Simulation summary

Task: estimate the HSE06 + SOC result for the AlAs/AlP heterojunction (substrate: AlAs0.4375P0.5625(001)).
Answer: conduction band offset of AlP with respect to AlAs -0.273 eV, valence band offset of AlAs with respect to AlP 0.534 eV, calculated bandgap of AlAs 1.82 eV and calculated bandgap of AlP 2.08 eV

Task: estimate the a dielectric-dependent hybrid + SOC result for NaTaO3/AgTa0.5Nb0.5O3 on SrTiO3(001) (remark: this method failed a lab check: barrier for electrons).
Answer: conduction band offset of AgTa0.5Nb0.5O3 with respect to NaTaO3 -0.707 eV

Q: What does HSE06 + SOC give for In0.8125Al0.1875As0.75Sb0.25/InAs on InAs(001)?
A: The conduction band offset of InAs with respect to In0.8125Al0.1875As0.75Sb0.25 is -0.286 eV, the valence band offset of In0.8125Al0.1875As0.75Sb0.25 with respect to InAs is 0.150 eV, the calculated bandgap of In0.8125Al0.1875As0.75Sb0.25 is 0.436 eV and the calculated bandgap of InAs is 0.300 eV.

Q: What does a dielectric-dependent hybrid + SOC give for BaSnO3/BaHf0.5Ti0.5O3 on BaSnO3(001) (remark: this method failed a lab check: barrier for electrons)?
A: The conduction band offset of BaHf0.5Ti0.5O3 with respect to BaSnO3 is 1.55 eV.

Task: estimate the HSE06 + SOC result for the In0.125Al0.6875Ga0.1875As/GaAs heterojunction (substrate: GaAs(110)).
Answer: conduction band offset of GaAs with respect to In0.125Al0.6875Ga0.1875As -0.187 eV, valence band offset of In0.125Al0.6875Ga0.1875As with respect to GaAs -0.309 eV, calculated bandgap of In0.125Al0.6875Ga0.1875As 1.80 eV and calculated bandgap of GaAs 1.30 eV

Task: estimate the HSE06 + SOC result for Al0.6875Ga0.3125P/In0.0625Al0.9375P on Al0.125Ga0.875P(001).
Answer: conduction band offset of In0.0625Al0.9375P with respect to Al0.6875Ga0.3125P -0.160 eV, valence band offset of Al0.6875Ga0.3125P with respect to In0.0625Al0.9375P 0.107 eV, calculated bandgap of Al0.6875Ga0.3125P 2.21 eV and calculated bandgap of In0.0625Al0.9375P 2.16 eV

Q: What does HSE06 + SOC give for the In0.1875Al0.375Ga0.4375As/In0.5Ga0.5As0.8125P0.1875 heterojunction (substrate: GaAs(001))?
A: The conduction band offset of In0.5Ga0.5As0.8125P0.1875 with respect to In0.1875Al0.375Ga0.4375As is -0.409 eV, the valence band offset of In0.1875Al0.375Ga0.4375As with respect to In0.5Ga0.5As0.8125P0.1875 is -0.216 eV, the calculated bandgap of In0.1875Al0.375Ga0.4375As is 1.60 eV and the calculated bandgap of In0.5Ga0.5As0.8125P0.1875 is 0.976 eV.

Task: estimate the HSE06 + SOC result for In0.0625Ga0.9375As/GaAs0.9375Sb0.0625 on GaAs(001).
Answer: conduction band offset of GaAs0.9375Sb0.0625 with respect to In0.0625Ga0.9375As 0.0253 eV, valence band offset of In0.0625Ga0.9375As with respect to GaAs0.9375Sb0.0625 -0.0834 eV, calculated bandgap of In0.0625Ga0.9375As 1.19 eV and calculated bandgap of GaAs0.9375Sb0.0625 1.13 eV